formula & space group & theory & remark & result \\
\hline
trigonal ordered Sn0.25Si0.75 & P3m1 & DFT (r2SCAN) & - & calculated energy gap 0.15 eV \\
AgCd2GaTe4 & I-42m & hybrid DFT (HSE06) & - & average volume per atom 33.1 A^3/atom \\
tetragonal Ba2CuO4 & I4/mmm & DFT-PBEsol & - & bulk resistivity at room temperature 76.6 μΩ-cm \\
hexagonal Zr2Zn & P6_3/mmc & MACE-MPA-0 (machine-learned potential) & without LO-TO splitting & highest-frequency Γ mode without LO–TO splitting 162 1/cm \\